Computed values

According to RPBE on r2SCAN+rVV10 geometries, a zero-bias MIM junction of FE Hf<sub>0.5</sub>Zr<sub>0.5</sub>O<sub>2</sub>(111) (Pca2_1) with Ru(0001) on both sides (6 cation planes thick, ordered alloy, hcp Ru strained to fit the film, abrupt single-domain model, polarization counted from cubic fluorite, with 1 O added for each outermost cation at its top interface, polarized away from the top interface) (remark: the same calculation in HSE06 missed its lab check) has an electron barrier (interface that the polarization points away from) of 2.34 eV, an electron barrier (interface that the polarization points toward) of 1.84 eV, a hole barrier (interface that the polarization points away from) of 1.73 eV and a hole barrier (interface that the polarization points toward) of 2.23 eV.